DFT results

Formula; Space group; System; Functional; Remark; Result
trigonal NbMo₂; P3̄m1; Ta incorporated on the Nb sublattice (Ta(Nb)), dopant: Ta, 16.7%; r2SCAN; -; DOS within ~0.4 eV of E_F 0.531 states/eV per atom
MoSi4C5; P3m1; neutral C vacancy (site 5 of 5), 40-atom cell; PBEsol; doubtful: the average over energy may be far from the value at the Fermi level itself, and can even change the other way; DOS within ~0.4 eV of E_F 0.262 states/eV per atom
trigonal Au₃AgIn; P3m1; neutral missing Au atom (V(Au)) (next to 2 Ag, 6 Au and 3 In), 30-atom supercell; vdW-DF-C09; doubtful; DOS within ~0.4 eV of E_F 0.375 states/eV per atom
trigonal Sn₃CGe₂; P3m1; -; SCAN; -; DOS within ~0.4 eV of E_F 0.137 states/eV per atom
WMoAl10; P312; -; r2SCAN; -; DOS within ~0.4 eV of E_F 0.177 states/eV per atom
orthorhombic LaSbTe; Cmme; Nb incorporated on the Sb sublattice (Nb(Sb)), biaxially strained by +0.8% in the ordered crystal's own (110) plane, 1 out of 8; PBE; doubtful; DOS within ~0.4 eV of E_F 0.495 states/eV per atom
trigonal Co₃Ni₄Sn₄; P3m1; -; PBEsol; -; "DOS within ~0.4 eV of E_F 0.966 states/eV per atom; electron spin polarization in an energy window around E_F -2.46 %; largest atomic spin magnetic moment 0.406 Bohr magnetons"
tetragonal Re₂RuB₂; P4/mbm; W incorporated on the Re sublattice (W(Re)), dopant: W, 12.5%; TPSS; -; DOS within ~0.4 eV of E_F 0.559 states/eV per atom
A15 niobium-germanium; Pm3̄n; neutral C interstitial (Cᵢ), 32-atom supercell; TPSS; doubtful; DOS within ~0.4 eV of E_F 0.812 states/eV per atom
orthorhombic MoMnCo₂P₂; Pmn2₁; -; PBEsol; -; "DOS within ~0.4 eV of E_F 0.784 states/eV per atom; electron spin polarization in an energy window around E_F 5.16 %; largest atomic spin magnetic moment 2.589 Bohr magnetons"
Hf2TiCN2; P3m1; Cl substituting for C, 1 in 4; LDA; -; DOS within ~0.4 eV of E_F 0.338 states/eV per atom
tetragonal VIr₃; I4/mmm; neutral vanadium antisite on the Ir site (site 1 of 2), 32-atom supercell; r2SCAN+SOC; -; DOS within ~0.4 eV of E_F 0.745 states/eV per atom